Simulation summary

When Fd-3m diamond containing 5.5×10²¹ cm⁻³ of substitutional B (3.12% of all C sites) (periodic array of neutral dopants, at the undoped r2SCAN lattice, no spin-orbit coupling) is calculated with TASK on r²SCAN geometries (remark: not checked against measurements), the depth of the Fermi level below the VBM (pristine host, same hole density, compensating jellium) is 0.918 eV.

When S-site-doped 2H-MoS₂ (P63/mmc) with an atomic ratio P/(S + P) of 1.56% (5.8×10²⁰ cm⁻³) (bulk layered crystal, periodic array of neutral dopants, at the undoped r2SCAN+rVV10 lattice, no spin-orbit coupling) is calculated with LAK on r²SCAN+rVV10 geometries (remark: not checked against measurements), the depth of the Fermi level below the VBM (pristine host, same hole density, compensating jellium) is 0.323 eV.

When heavily zinc-doped BAs (F-43m, 1.1×10²¹ dopant atoms/cm³ on 3.12% of the boron sites) (periodic array of neutral dopants, at the undoped r2SCAN lattice, no spin-orbit coupling) is calculated with TASK on r²SCAN geometries (remark: not checked against measurements), the Fermi level penetration into the valence band (rigid bands of the pure host, same hole density) is 0.440 eV and the g(E_F) of the undoped host in the rigid-band model at equal hole concentration is 4.2e+21 per eV per cm³.

When GaP (F-43m) with Cd on 6.25% of the Ga sites (1.5×10²¹ cm⁻³) (periodic array of neutral dopants, at the undoped r2SCAN lattice, no spin-orbit coupling) is calculated with r2SCAN meta-GGA (remark: not checked against measurements), the depth of the Fermi level below the VBM (pristine host, same hole density, compensating jellium) is 0.333 eV.